Simulation summary

With HISS, we obtain for a-HfO2/a-SiO2 interface with a nearby oxygen vacancy (1.3 Å into the amorphous HfO2 from interface 2, total charge 0, reaction: the O vacancy + H2 → 2 H on its cations) (remark: one path at one site in one model; not checked against measurements) an initial-state energy on the reaction path, measured from the bare neutral site and isolated H2 of 1.50 eV, an apparent reaction barrier measured from the isolated neutral site and gaseous H2 of 1.72 eV and a final-state energy relative to the isolated neutral site and gas-phase H2 of -0.87 eV.